| Formula | Functional | Remark | Theoretical Tauc gap [eV] |
|---|---|---|---|
| amorphous P10Te64Se26 | r2SCAN with HSE06's shift | a learned potential made the glass; this method failed a lab check: Tauc gap, between like materials | 0.741 |